Simulation summary

crystal & system & theory & remark & result \\
\hline
β-Si₃N₄(0001) surface with 6.0 NH₂ and 6.0 NH groups per nm² & etch step (*N)2SiF2 + HF(g) + H2O(g) → (*N)SiF3 + *NH + H2O(g) (HF breaking the Si-N back bond, with H2O as the proton's relay; once the site has reacted with 1 HF; the site also has a dative bond to *NH2), A = 1.50 nm² per surface cell & transition-state theory on ωB97M-V//r2SCAN+rVV10 & r2SCAN+rVV10 missed its lab check on barriers; a higher saddle may lie on the way; a lower path may exist & log10 of the surface reaction rate constant in s⁻¹ at 25 °C, from the adsorbed state -7.8; log10 of the surface reaction rate constant in s⁻¹ at 250 °C, from the adsorbed state 1.1; log10 of the surface reaction rate constant in s⁻¹ at 600 °C, from the adsorbed state 5.8 \\
hydroxylated α-cristobalite SiO₂(101) (single silanols, 4.9 OH/nm²) & reaction O-Y(C5H5)2* + H2O → O-Y(C5H5)(OH)* + CpH (co-reactant's ligand exchange; following O-H* + YCp3 → O-Y(C5H5)2* + CpH; the grafted Y is bonded to one O and one OH of the surface), lateral cell size 1.63 nm² & transition-state theory on rev-vdW-DF2//r2SCAN+rVV10 & r2SCAN+rVV10 missed its lab check on barriers; the products lie above the transition state & base-10 logarithm of the forward reaction rate constant (s⁻¹) from the adsorbed complex at 400 °C 6.1 \\